Simulation summary

## trigonal Y2ZrRh3 (P-3m1, no. 164)
LDA results
calculated band gap: 0.0 eV

## orthorhombic ZrSnS2Se2 (Imm2, no. 44)
HSE results
calculated band gap: 0.7 eV